DFT results

rhombohedral Ba<sub>8</sub>Pt<sub>3</sub> (space group R-3) | r2SCAN meta-GGA | net spin moment: 0.00 μB per atom
orthorhombic sodium germanate (space group Cmc2<sub>1</sub>) | HSE06 hybrid DFT | theoretical smallest direct gap: 5.14 eV
orthorhombic silver indium telluride (space group Pmc2<sub>1</sub>) | r2SCAN with spin-orbit coupling | proportion of conduction band edge spin polarization along one axis, r2SCAN meta-GGA: 94 % | conduction-band-edge spin splitting calculated with r²SCAN: 1 meV | uniaxial share of the spin texture around the valence band maximum, calculated with r2SCAN: 98 % | r²SCAN spin-splitting energy ΔE at the VBM: 1 meV | Rashba coupling strength α<sub>R</sub> at the bottom of the conduction band in r2SCAN: 0.39 eV Å
orthorhombic Pb<sub>4</sub>OSe<sub>3</sub> (space group Pmmn) | r2SCAN+rVV10 | net spin moment: 0.00 μB per atom
Ti2NbAs (space group P42/mmc) | r2SCAN meta-GGA | mass density: 6.78 g cm⁻³ | energy above the convex hull of competing phases: 221 meV per atom | Fermi-level density of states: 1.26 per eV per atom
rhombohedral lithium cyanate (space group R3m) | r2SCAN+D4 | theoretical smallest direct gap: 5.53 eV
monoclinic Sr<sub>2</sub>BiTaO<sub>6</sub> (space group P2<sub>1</sub>) | DD-r2SCANH with spin-orbit coupling | minimum direct energy gap less the fundamental gap with the dielectric-dependent hybrid DD-r²SCANH: 0.10 eV
cryolite-type sodium hexafluoroscandate | HSE06 hybrid DFT | theoretical smallest direct gap: 9.42 eV